| Compound | Symmetry | Theory | Work function [eV] |
|---|---|---|---|
| LaThAu(101) slab | #62 | r²SCAN+rVV10 | 2.99 |